Crystal  Space group  Case  Theory  Remark  Result
La3N3Ni2P2  I4/mmm  -  r²SCAN  -  first-neighbor distance r(P–N) 1.71 angstrom; first-neighbor distance r(Ni–P) 2.24 angstrom; first-neighbor distance r(La–N) 2.47 angstrom
CdHgMg2S4  I-42m  Li atom occupying a Hg lattice site  r²SCAN with HSE06 band edges  -  (-1/0) level relative to the valence band maximum 0.59 eV; (-1/0) level's depth below the conduction band minimum 1.99 eV
ordered Mg0.5Zn0.5S  Pmc21  Zn-on-S antisite, position 2a, x/a = 0, y/b = 0.17, z/c = 0.39  r²SCAN with HSE06 band edges  further charges may be stable  0–0 transition energy for hole capture starting from charge state +1 2.01 eV; E_rel (h⁺ capture at q = +1) 0.65 eV; mean phonon energy ħω for hole capture at q = +1 24 meV; lower bound on the HR factor for hole capture at charge +1 26.6; classical barrier for nonradiative hole capture in charge state +1 0.70 eV; photoluminescence peak energy for radiative recombination of a valence-band hole with the defect in charge state +1 1.35 eV
(111) C54-titanium disilicide surface  -  Si termination above Si and Ti  r²SCAN  -  mean tensile surface stress (τ_11 + τ_22)/2 1.3 N/m